Calculated properties

Q: What does PBE+D3 give for BiSbTe2S in No. 8 (remark: doubtful: it includes the strain energy of another functional's geometry)?
A: The alloy formation enthalpy from the R3m parent compounds BiSbTe3 and BiSbS3 is 29.74 meV/atom.